First-principles data

polar orthorhombic (Pca21) ZrO2 with Ge on 6.25% of the cation sites, (111) film at +2% biaxial strain, one quasi-random Zr30Ge2O64 cell, uniform polarization reversal with the polar and spacer layers swapping roles by DFT-LDA (remark: the same calculation in r2SCAN+rVV10 missed its lab check; the polar phase is strongly distorted; real films switch at far lower fields) -> intrinsic coercive field from the path's steepest slope (forward) 5.2 MV/cm, intrinsic coercive field from the path's steepest slope (backward) 5.2 MV/cm
polar orthorhombic (Pca21) HfO2 with Al on 6.25% of the cation sites and compensating vacancies on 1.56% of the O sites, (111) film at +1% biaxial strain, one quasi-random Hf30Al2O63 cell, uniform polarization reversal with the polar and spacer layers swapping roles by r2SCAN meta-GGA (remark: the same calculation in r2SCAN+rVV10 missed its lab check; real films switch at far lower fields) -> intrinsic coercive field from the path's steepest slope (forward) 10.5 MV/cm, intrinsic coercive field from the path's steepest slope (backward) 5.4 MV/cm
polar orthorhombic (Pca21) ZrO2 with Ti on 6.25% of the cation sites, (111) film at -1% biaxial strain, one quasi-random Zr30Ti2O64 cell, uniform polarization reversal with oxygen crossing the cation planes, through Pbcm by DFT-LDA (remark: the same calculation in r2SCAN+rVV10 missed its lab check; real films switch at far lower fields) -> intrinsic coercive field from the path's steepest slope (forward) 13.7 MV/cm, intrinsic coercive field from the path's steepest slope (backward) 13.6 MV/cm
(Mg, Nb)-codoped w-GaN with Mg on 25% and Nb on 12.5% of cation sites, stress-free, one quasi-random Ga30Mg12Nb6N48 cell, uniform polarization reversal through the layered hexagonal structure by r²SCAN+rVV10 (remark: this method missed its lab check; real films switch at far lower fields) -> intrinsic coercive field from the path's steepest slope (forward) 22.0 MV/cm, intrinsic coercive field from the path's steepest slope (backward) 21.1 MV/cm
Ta-doped polar orthorhombic (Pca2_1) ZrO2 with Ta on 12.5% of the cation sites and compensating vacancies on 3.12% of the cation sites, stress-free, one quasi-random Zr27Ta4O64 cell, uniform polarization reversal through the tetragonal structure by DFT-LDA (remark: the same calculation in r2SCAN+rVV10 missed its lab check; real films switch at far lower fields) -> intrinsic coercive field from the path's steepest slope (forward) 8.3 MV/cm, intrinsic coercive field from the path's steepest slope (backward) 11.2 MV/cm
wurtzite AlN with In on 8.33% of the cation sites, (0001) film at -2% biaxial strain, one quasi-random Al44In4N48 cell, uniform polarization reversal through the layered hexagonal structure by DFT-LDA (remark: the same calculation in r2SCAN+rVV10 missed its lab check; real films switch at far lower fields) -> intrinsic coercive field from the path's steepest slope (forward) 48.4 MV/cm, intrinsic coercive field from the path's steepest slope (backward) 48.3 MV/cm
polar orthorhombic (Pca21) HfO2 with Nd on 6.25% of the cation sites and compensating vacancies on 1.56% of the O sites, stress-free, one quasi-random Hf30Nd2O63 cell, uniform polarization reversal with the polar and spacer layers swapping roles by DFT (PBEsol) (remark: the same calculation in r2SCAN+rVV10 missed its lab check; another path to the same state is lower; real films switch at far lower fields) -> intrinsic coercive field from the path's steepest slope (forward) 15.2 MV/cm, intrinsic coercive field from the path's steepest slope (backward) 12.0 MV/cm
polar orthorhombic (Pca21) HfO2 with Ca on 3.12% of the cation sites and compensating vacancies on 1.56% of the O sites, (001) film at +2% biaxial strain, one quasi-random Hf31CaO63 cell, uniform polarization reversal with oxygen crossing the cation planes, through Pbcm by DFT-LDA (remark: the same calculation in r2SCAN+rVV10 missed its lab check; real films switch at far lower fields) -> intrinsic coercive field from the path's steepest slope (forward) 17.6 MV/cm, intrinsic coercive field from the path's steepest slope (backward) 17.6 MV/cm
polar orthorhombic (Pca21) HfO2 with Bi on 12.5% of the cation sites and compensating vacancies on 3.12% of the O sites, stress-free, one quasi-random Hf28Bi4O62 cell, uniform polarization reversal through the tetragonal structure by DFT (PBEsol) (remark: the same calculation in r2SCAN+rVV10 missed its lab check; real films switch at far lower fields) -> intrinsic coercive field from the path's steepest slope (forward) 12.3 MV/cm, intrinsic coercive field from the path's steepest slope (backward) 12.9 MV/cm
wurtzite Al0.75Sc0.25N with In on 12.5% of the cation sites, stress-free, one quasi-random Al30Sc12In6N48 cell, uniform polarization reversal through the layered hexagonal structure by r2SCAN meta-GGA (remark: the same calculation in r2SCAN+rVV10 missed its lab check; real films switch at far lower fields) -> intrinsic coercive field from the path's steepest slope (forward) 20.4 MV/cm, intrinsic coercive field from the path's steepest slope (backward) 20.1 MV/cm
polar Pca2₁ phase of HfO2 with 6.25 cat.% Al and F on 3.12% of anion sites, stress-free, one quasi-random Hf30Al2O62F2 cell, uniform polarization reversal with the polar and spacer layers swapping roles by DFT (PBEsol) (remark: the same calculation in r2SCAN+rVV10 missed its lab check; real films switch at far lower fields) -> intrinsic coercive field from the path's steepest slope (forward) 12.6 MV/cm, intrinsic coercive field from the path's steepest slope (backward) 10.7 MV/cm
wurtzite Zn0.67Mg0.33O containing 8.33 at.% beryllium relative to total cations, stress-free, one quasi-random Zn28Mg16Be4O48 cell, uniform polarization reversal through the layered hexagonal structure by DFT (PBEsol) (remark: the same calculation in r2SCAN+rVV10 missed its lab check; real films switch at far lower fields) -> intrinsic coercive field from the path's steepest slope (forward) 14.3 MV/cm, intrinsic coercive field from the path's steepest slope (backward) 15.0 MV/cm
HfO2 in the polar orthorhombic Pca2_1 structure with La replacing 6.25% and Sc replacing 6.25% of the cations, charge-balanced by vacancies on 3.12% of the O sites, stress-free, one quasi-random Hf28La2Sc2O62 cell, uniform polarization reversal through the tetragonal structure by DFT (PBEsol) (remark: the same calculation in r2SCAN+rVV10 missed its lab check; the tetragonal structure is no minimum here, so the path may pass by others; real films switch at far lower fields) -> intrinsic coercive field from the path's steepest slope (forward) 12.4 MV/cm, intrinsic coercive field from the path's steepest slope (backward) 9.4 MV/cm
polar orthorhombic (space group No. 29) ZrO2 with Ce on 6.25% of cation sites, the dopants arranged to fill adjacent cation planes normal to c in turn, stress-free, Zr30Ce2O64 cell, uniform polarization reversal with the polar and spacer layers swapping roles by r2SCAN meta-GGA (remark: the same calculation in r2SCAN+rVV10 missed its lab check; real films switch at far lower fields) -> intrinsic coercive field from the path's steepest slope (forward) 7.9 MV/cm, intrinsic coercive field from the path's steepest slope (backward) 8.3 MV/cm
polar orthorhombic HfO2 (space group Pca2₁), (001) film at 0% biaxial strain, uniform polarization reversal with oxygen crossing the cation planes, through Pbcm by r²SCAN+rVV10 (remark: this method missed its lab check; real films switch at far lower fields) -> intrinsic coercive field from the path's steepest slope (forward) 17.7 MV/cm, intrinsic coercive field from the path's steepest slope (backward) 17.7 MV/cm
wurtzite-structure AlN with an overall cation-site Y fraction of 8.33% and the dopants placed only in every other basal plane, stress-free, Al44Y4N48 cell, uniform polarization reversal through the layered hexagonal structure by r2SCAN meta-GGA (remark: the same calculation in r2SCAN+rVV10 missed its lab check; real films switch at far lower fields) -> intrinsic coercive field from the path's steepest slope (forward) 32.2 MV/cm, intrinsic coercive field from the path's steepest slope (backward) 32.2 MV/cm
polar orthorhombic (Pca21) HfO2 with Ba on 3.12% of the cation sites and compensating vacancies on 1.56% of the O sites, (001) film at +2% biaxial strain, one quasi-random Hf31BaO63 cell, uniform polarization reversal with oxygen crossing the cation planes, through Pbcm by r2SCAN meta-GGA (remark: the same calculation in r2SCAN+rVV10 missed its lab check; real films switch at far lower fields) -> intrinsic coercive field from the path's steepest slope (forward) 19.2 MV/cm, intrinsic coercive field from the path's steepest slope (backward) 18.2 MV/cm
wurtzite Al0.75Sc0.25N containing 8.33 at.% yttrium relative to total cations, stress-free, one quasi-random Al32Sc12Y4N48 cell, uniform polarization reversal through the layered hexagonal structure by r2SCAN meta-GGA (remark: the same calculation in r2SCAN+rVV10 missed its lab check; real films switch at far lower fields) -> intrinsic coercive field from the path's steepest slope (forward) 17.8 MV/cm, intrinsic coercive field from the path's steepest slope (backward) 16.4 MV/cm
polar orthorhombic (Pca21) Hf0.5Zr0.5O2 with Ce on 12.5% of the cation sites, stress-free, one quasi-random Hf14Zr14Ce4O64 cell, uniform polarization reversal with the polar and spacer layers swapping roles by DFT (PBEsol) (remark: the same calculation in r2SCAN+rVV10 missed its lab check; another path to the same state is lower; real films switch at far lower fields) -> intrinsic coercive field from the path's steepest slope (forward) 13.6 MV/cm, intrinsic coercive field from the path's steepest slope (backward) 12.8 MV/cm
polar orthorhombic (Pca21) HfO2 with Al on 3.12% of the cation sites, Gd on 3.12% of the cation sites and compensating vacancies on 1.56% of the O sites, stress-free, one quasi-random Hf30AlGdO63 cell, uniform polarization reversal with the polar and spacer layers swapping roles by r2SCAN meta-GGA (remark: the same calculation in r2SCAN+rVV10 missed its lab check; another path to the same state is lower; real films switch at far lower fields) -> intrinsic coercive field from the path's steepest slope (forward) 17.3 MV/cm, intrinsic coercive field from the path's steepest slope (backward) 11.2 MV/cm
polar orthorhombic (Pca21) HfO2 with La on 6.25% of the cation sites and W on 3.12% of the cation sites, stress-free, one quasi-random Hf29La2WO64 cell, uniform polarization reversal with oxygen crossing the cation planes, through Pbcm by r2SCAN meta-GGA (remark: the same calculation in r2SCAN+rVV10 missed its lab check; real films switch at far lower fields) -> intrinsic coercive field from the path's steepest slope (forward) 18.4 MV/cm, intrinsic coercive field from the path's steepest slope (backward) 18.3 MV/cm
polar Pca2₁ Hf0.5Zr0.5O2 with cation-site fractions of 6.25% Sc and 6.25% Ta, stress-free, one quasi-random Hf14Zr14Sc2Ta2O64 cell, uniform polarization reversal with oxygen crossing the cation planes, through Pbcm by r2SCAN meta-GGA (remark: the same calculation in r2SCAN+rVV10 missed its lab check; real films switch at far lower fields) -> intrinsic coercive field from the path's steepest slope (forward) 16.6 MV/cm, intrinsic coercive field from the path's steepest slope (backward) 16.5 MV/cm
wurtzite AlN containing 33.3 at.% gallium relative to total cations, stress-free, one quasi-random Al32Ga16N48 cell, uniform polarization reversal through the layered hexagonal structure by DFT-LDA (remark: the same calculation in r2SCAN+rVV10 missed its lab check; real films switch at far lower fields) -> intrinsic coercive field from the path's steepest slope (forward) 37.2 MV/cm, intrinsic coercive field from the path's steepest slope (backward) 37.2 MV/cm
wurtzite AlN with Mg on 12.5% of the cation sites and Zr on 12.5% of the cation sites, stress-free, one quasi-random Al36Mg6Zr6N48 cell, uniform polarization reversal through the layered hexagonal structure by DFT-LDA (remark: the same calculation in r2SCAN+rVV10 missed its lab check; real films switch at far lower fields) -> intrinsic coercive field from the path's steepest slope (forward) 13.9 MV/cm, intrinsic coercive field from the path's steepest slope (backward) 14.0 MV/cm
polar orthorhombic (Pca21) Hf0.5Zr0.5O2 with Ga on 3.12% of the cation sites and Ta on 3.12% of the cation sites, stress-free, one quasi-random Hf15Zr15GaTaO64 cell, uniform polarization reversal with oxygen crossing the cation planes, through Pbcm by r2SCAN meta-GGA (remark: the same calculation in r2SCAN+rVV10 missed its lab check; real films switch at far lower fields) -> intrinsic coercive field from the path's steepest slope (forward) 15.3 MV/cm, intrinsic coercive field from the path's steepest slope (backward) 15.0 MV/cm
wurtzite GaN containing 25 at.% scandium relative to total cations, stress-free, one quasi-random Ga36Sc12N48 cell, uniform polarization reversal through the layered hexagonal structure by DFT (PBEsol) (remark: the same calculation in r2SCAN+rVV10 missed its lab check; real films switch at far lower fields) -> intrinsic coercive field from the path's steepest slope (forward) 23.7 MV/cm, intrinsic coercive field from the path's steepest slope (backward) 23.5 MV/cm
polar orthorhombic (Pca21) ZrO2 with Sc on 6.25% of the cation sites and compensating vacancies on 1.56% of the O sites, (111) film at -3% biaxial strain, one quasi-random Zr30Sc2O63 cell, uniform polarization reversal through the tetragonal structure by DFT (PBEsol) (remark: the same calculation in r2SCAN+rVV10 missed its lab check; real films switch at far lower fields) -> intrinsic coercive field from the path's steepest slope (forward) 7.0 MV/cm, intrinsic coercive field from the path's steepest slope (backward) 9.1 MV/cm
HfO2, polar orthorhombic Pca21 structure, O sublattice 4.69% vacant with no charge compensation, stress-free, Hf32O61 cell, uniform polarization reversal through the tetragonal structure by DFT (PBEsol) (remark: the same calculation in r2SCAN+rVV10 missed its lab check; real films switch at far lower fields) -> intrinsic coercive field from the path's steepest slope (forward) 19.4 MV/cm, intrinsic coercive field from the path's steepest slope (backward) 18.0 MV/cm
cation-deficient wurtzite Al0.67Sc0.33N with 4.17% of cation sites vacant to compensate Ti on 12.5% of cation sites, stress-free, one quasi-random Al24Sc16Ti6N48 cell, uniform polarization reversal through the layered hexagonal structure by r2SCAN meta-GGA (remark: the same calculation in r2SCAN+rVV10 missed its lab check; real films switch at far lower fields) -> intrinsic coercive field from the path's steepest slope (forward) 5.5 MV/cm, intrinsic coercive field from the path's steepest slope (backward) 4.7 MV/cm
polar orthorhombic (Pca21) HfO2 with Lu on 12.5% of the cation sites and Nb on 12.5% of the cation sites, stress-free, one quasi-random Hf24Lu4Nb4O64 cell, uniform polarization reversal with the polar and spacer layers swapping roles by DFT-LDA (remark: the same calculation in r2SCAN+rVV10 missed its lab check; another path to the same state is lower; real films switch at far lower fields) -> intrinsic coercive field from the path's steepest slope (forward) 14.1 MV/cm, intrinsic coercive field from the path's steepest slope (backward) 17.9 MV/cm
polar orthorhombic (Pca21) HfO2 with Ce on 6.25% of the cation sites, (111) film at +2% biaxial strain, one quasi-random Hf30Ce2O64 cell, uniform polarization reversal with oxygen crossing the cation planes, through Pbcm by r²SCAN+rVV10 (remark: this method missed its lab check; real films switch at far lower fields) -> intrinsic coercive field from the path's steepest slope (forward) 17.3 MV/cm, intrinsic coercive field from the path's steepest slope (backward) 17.6 MV/cm
(Mg, Hf)-codoped w-GaN with Mg on 25% and Hf on 25% of cation sites, stress-free, one quasi-random Ga24Mg12Hf12N48 cell, uniform polarization reversal through the layered hexagonal structure by DFT (PBEsol) (remark: the same calculation in r2SCAN+rVV10 missed its lab check; real films switch at far lower fields) -> intrinsic coercive field from the path's steepest slope (forward) 9.9 MV/cm, intrinsic coercive field from the path's steepest slope (backward) 11.0 MV/cm